Computed values

crystal & symmetry & case & theory & remark & result \\
\hline
rhombohedral In$_3$GaP$_3$Sb & R3m & uniaxial [1-100] strain of -3% & DFT (PBEsol) & without LO-TO splitting & highest zone-center phonon 349 cm-1 \\
monoclinic In$_8$SnPb & C2/m & ε$_{biax}$ = -0.8% in the (010) plane & DFT (PBEsol) & - & volume 26.0 Å³/atom \\